## Sc2ZrN3 (Immm), (001) surface, 4.8 Å film
r2SCAN meta-GGA results
surface energy σ: 2.97 J/m^2

## Al2SnO5 (Cmcm)
r²SCANh results
theoretical widest band gap in the vicinity of the Fermi level: 5.026 eV
theoretical energy gap between occupied and unoccupied states: 5.026 eV

## La6NbO12 (R-3)
HSE06 hybrid DFT results
density of electronic states g(E) within roughly 0.4 eV on either side of the Fermi level: 0.714 states/eV per atom

## Ti3Mo3Al2 (10-10) surface (R32), 6.1 Å thick layer
HSE06 hybrid DFT results
remark: doubtful: it includes the strain energy of another functional's geometry
surface energy σ: 2.40 J/m^2

## GeSb4Se4 (P-3m1), Pb(Ge) defect, sublattice concentration 1/4
r²SCAN+rVV10 results
unit-cell parameter a: 4.110 angstrom
mean dopant-site bond length (CN = 6): 2.985 angstrom
ΔV/V (per-atom volumes): 1.411 %

## Cu5Ge (Cmmm)
GGA-PBEsol results
K0: 156 GPa

## RuPdGa2 (110) surface (P4/mmm), 8.6 Å thick layer
mBEEF results
work function Φ: 4.88 eV

## RbHS (010) surface (P21/m), 10.1 Å thick layer
HSE06 hybrid DFT results
theoretical bandgap energy: 3.92 eV

## FeB4 (Pnnm), (001) surface, 4.5 Å film
r2SCAN meta-GGA results
remark: doubtful: a missing or small moment may come from starting with too little spin, or none
density of electronic states g(E) within roughly 0.2 eV on either side of the Fermi level: 0.401 states/eV per atom

## Ga2Al2N3P (R3m), neutral N(P) defect, 32-atom supercell, elemental reference states
MACE-MPA-0 (machine-learned potential) results
E_f: -0.68 eV

## Cu2Sb-type MnAlGe (P4/nmm), Si substituting for Mn, 1 in 8
r2SCAN meta-GGA results
unit-cell parameter a: 3.877 angstrom
lattice parameter c: 6.040 angstrom
mean dopant-site bond length (CN = 12): 2.650 angstrom
ΔV/V (per-atom volumes): 1.901 %

## Ir2Cu3Al5 (C2/m)
GGA-PBEsol results
density of electronic states g(E) within roughly 0.4 eV on either side of the Fermi level: 0.308 states/eV per atom

## Au7Cd2Ga2 (C2/m)
HSE06 hybrid DFT results
formation energy from the elements: -0.14 eV per atom

## SrBi2HfS5O (P1)
GGA-PBEsol results
volume per atom: 24.5 Å³/atom

## HfSnS3Te (P3m1), P(S) defect (site 1 of 3), sublattice concentration 1/12
rVV10 results
energy of substitution: 2.10 eV

## NiAu2Sn4 (C2/m)
GGA-PBEsol results
formation energy from the elements: -0.23 eV per atom

## Bi2SO6 (C2/c)
HSE06 hybrid DFT results
shortest interatomic contact: 1.472 angstrom

## FrInO2 (110) surface (I-42d), 11.2 Å thick layer
r²SCAN+rVV10 results
theoretical direct band gap: 1.726 eV

## InAl5Sb6 (Pm), neutral Sb-on-Al antisite (site 5 of 5), 24-atom cell, from the pure elements
MS0 results
remark: doubtful: it includes the strain energy of another functional's geometry
E_f: 2.06 eV

## Ru2CuAl3 (Pmma)
PET-OMAD-S (machine-learned potential) results
remark: without LO-TO splitting
maximum zone-center phonon frequency (no LO-TO splitting): 365 cm^-1

## Ta2MoN3 (P-62m)
r2SCAN meta-GGA results
formation energy from the elements: -1.05 eV per atom

## PtPdF5 (C2/c), neutral Cu interstitial, 28-atom cell
HSEsol results
M_tot per cell: 1 μ_B
maximum site-projected spin moment: 1.522 μ_B

## Li3Ba2NbN4 (001) surface (C2/c), 19.1 Å thick layer
GGA-PBEsol results
VBM depth below vacuum: 3.13 eV

## CeS2 (P4/nmm), (100) surface, 8.0 Å film
BEEF-vdW results
remark: doubtful: it includes the strain energy of another functional's geometry
surface energy σ: 0.33 J/m^2

## Ta8Nb3 (C2/m), (110) surface, 8.9 Å film
r2SCAN meta-GGA results
mean nearest-neighbour (NN) spacing: 2.728 angstrom
slab thickness d between the centres of the outermost atoms: 7.857 angstrom
shortest interatomic contact: 2.627 angstrom

## TaWMo2 (010) surface (Imm2), 9.0 Å thick layer
SevenNet-l3i5 (machine-learned potential) results
surface energy σ: 2.73 J/m^2

## AgIn3 (11-20) surface (P-6m2), 6.5 Å thick layer
SCAN+rVV10 results
remark: doubtful: it includes the strain energy of another functional's geometry
surface energy σ: 0.43 J/m^2

## AgCu2 (C2/m), neutral Cu vacancy (site 2 of 3), 36-atom cell
r2SCAN meta-GGA results
density of electronic states g(E) within roughly 0.4 eV on either side of the Fermi level: 0.291 states/eV per atom

## Sr3Ga4 (010) surface (Immm), 4.7 Å thick layer
PET-OMat-S (machine-learned potential) results
surface energy σ: 0.53 J/m^2

## MgCu2SnSe4 (P-42m), I(Se) defect, x_I = 12.5%
GGA-PBEsol results
density of electronic states g(E) within roughly 0.4 eV on either side of the Fermi level: 0.196 states/eV per atom

## Sr2Cu3O5 (Cmmm)
HSE06 hybrid DFT results
density of electronic states g(E) within roughly 0.4 eV on either side of the Fermi level: 0.209 states/eV per atom

## Ru2Rh2NiAl5 (110) surface (P4mm), 4.2 Å thick layer
HSE06 hybrid DFT results
density of electronic states g(E) within roughly 0.2 eV on either side of the Fermi level: 0.447 states/eV per atom